Computed values

Within PET-OMAD-S (machine-learned potential), Ba2TiSnO6 [Pmm2] (+0.8% uniaxial strain along [001]) is found to have a strain energy per atom of 0.417 meV per atom and a σ (uniaxial, tension positive) of 1.236 GPa.

Within PET-OMat-S (machine-learned potential), cubic tungsten molybdenum oxide WMoO₆ [No. 225] (under uniaxial strain of -0.5% in the [111] direction) is found to have a strain energy per atom of 0.190 meV per atom and a σ (uniaxial, tension positive) of -0.884 GPa.

TaNbO5 [Pmc21] (-1.5% biaxial strain in the (001) plane) was studied in DFT-r2SCAN, where its strain energy per atom equals 2.876 meV per atom and its average of the two in-plane principal stresses (tension taken as positive) equals -1.353 GPa.

BaLiTeF [P4/nmm] (-2.4% biaxial strain in the (110) plane, other dimensions held) was studied in PET-MAD-S 1.6 (machine-learned potential), where its strain energy per atom equals 8.103 meV per atom and its average of the two in-plane principal stresses (tension taken as positive) equals -2.320 GPa.

orthorhombic barium lead tin oxide BaPbSn₂O₆ [No. 25] (ε_biax = +2% in the (100) plane, all other strains zero) was studied in SevenNet-0 (machine-learned potential), where its strain energy per atom equals 10.18 meV per atom and its average of the two in-plane principal stresses (tension taken as positive) equals 5.241 GPa.

Within SevenNet-l3i5 (machine-learned potential), trigonal bismuth selenide Bi₂Se [No. 164] (+2.4% biaxial strain parallel to (10-10)) is found to have a strain energy per atom of 5.334 meV per atom and an average of the two in-plane principal stresses (tension taken as positive) of 1.077 GPa.

Within PBE+D3(BJ), trigonal GaAlAsSb [No. 156] (ε_biax = +2% in the (0001) plane, all other strains zero) is found to have a strain energy per atom of 9.056 meV per atom and an average of the two in-plane principal stresses (tension taken as positive) of 2.770 GPa.

Within DFT-PBEsol, GeSi5N8 [Pm] (-1.6% biaxial strain in the (001) plane) (remark: doubtful) is found to have a strain energy per atom of 7.775 meV per atom.

tetragonal Cd₂PtZn intermetallic [No. 123] (-2.4% biaxial strain parallel to (001)) was studied in MACE-MPA-0 (machine-learned potential), where its strain energy per atom equals 6.334 meV per atom and its average of the two in-plane principal stresses (tension taken as positive) equals -2.239 GPa.

Within Tersoff (force field), trigonal GeSi₂ [No. 156] (under uniaxial strain of +2% in the [0001] direction) is found to have a strain energy per atom of 4.217 meV per atom and a σ (uniaxial, tension positive) of 3.230 GPa.

tetragonal lanthanum silver titanium oxide LaAgTi₂O₆ [No. 123] (+3.6% biaxial strain parallel to (001)) was studied in MACE-MPA-0+D3(BJ) (machine-learned potential), where its strain energy per atom equals 28.61 meV per atom and its average of the two in-plane principal stresses (tension taken as positive) equals 10.24 GPa.

Within DFT-PBE, β-ditantalum nitride (under uniaxial strain of -1.2% in the [0001] direction) (remark: doubtful) is found to have a strain energy per atom of 1.852 meV per atom.

Within DFT (LDA), rhombohedral cadmium indium aluminum oxide CdInAlO₄ [No. 160] (+0.75% biaxial strain parallel to (0001)) is found to have a strain energy per atom of 0.976 meV per atom and an average of the two in-plane principal stresses (tension taken as positive) of 1.710 GPa.

NiAgCu2 [I-4m2] (-2.4% uniaxial strain along [110]) was studied in PET-MAD-S 1.6 (machine-learned potential), where its strain energy per atom equals 3.723 meV per atom and its σ (uniaxial, tension positive) equals -4.076 GPa.

monoclinic indium gallium aluminum nitride In₃GaAl₂N₆ [No. 8] (under uniaxial strain of -3% in the [100] direction) was studied in DFT-PBEsol, where its strain energy per atom equals 7.623 meV per atom and its σ (uniaxial, tension positive) equals -5.958 GPa.

Within MACE-MPA-0 (machine-learned potential), TaNb3O8 [Pmmm] (+1.5% biaxial strain in the (001) plane, other dimensions held) is found to have a strain energy per atom of 8.317 meV per atom and an average of the two in-plane principal stresses (tension taken as positive) of 6.950 GPa.

monoclinic magnesium cadmium oxide Mg₅CdO₆ [No. 12] (+1.5% biaxial strain parallel to (001)) was studied in PET-MAD-S 1.6 (machine-learned potential), where its strain energy per atom equals 4.824 meV per atom and its average of the two in-plane principal stresses (tension taken as positive) equals 4.994 GPa.

trigonal Al₂Cu intermetallic [No. 164] (+4.5% biaxial strain parallel to (11-20)) was studied in EAM (force field) (remark: doubtful: it relaxed to a cell whose proportions differ from the given one's by over 8%), where its strain energy per atom equals 25.99 meV per atom and its average of the two in-plane principal stresses (tension taken as positive) equals 5.173 GPa.

Ge2N2O [Cmc21] (+1% biaxial strain in the (100) plane) was studied in DFT-PBE, where its strain energy per atom equals 1.561 meV per atom and its average of the two in-plane principal stresses (tension taken as positive) equals 1.942 GPa.

Within DFT-PBEsol, MgZnSiO4 [I212121] (+4.5% shear strain between [010] and [100]) is found to have a strain energy per atom of 4.484 meV per atom and a τ_shear of 2.810 GPa.

Within PET-MAD-S 1.6 (machine-learned potential), trigonal Zn₂SeTe [No. 156] (-1% biaxial strain parallel to (11-20)) is found to have a strain energy per atom of 1.560 meV per atom and an average of the two in-plane principal stresses (tension taken as positive) of -1.008 GPa.

A freestanding sheet of WAsBr (in-plane ε_xx = ε_yy = +1%) was studied in DFT-r2SCAN, where its strain energy per atom equals 2.206 meV per atom and its average in-plane stress (tensile positive) equals 1.200 N/m.

A15 V₃Sn (+1% biaxial strain parallel to (001)) was studied in PET-OMat-S (machine-learned potential), where its strain energy per atom equals 1.178 meV per atom and its average of the two in-plane principal stresses (tension taken as positive) equals 1.271 GPa.

Within WC, cubic tungsten trioxide (under uniaxial strain of -3% in the [110] direction) is found to have a strain energy per atom of 9.028 meV per atom and a σ (uniaxial, tension positive) of -6.883 GPa.